crystal & system & theory & mass-weighted displacement ΔQ between the charge states (+1/0) [amu^½ Å] & largest displacement of an atom between the charge states (+1/0) [Å] \\
\hline
m-hafnium oxide & Nb$_{Hf}$, spin magnetic moments of 0 and 1 μB in charge states +1 and 0, respectively & HISS & 1.35 & 0.10 \\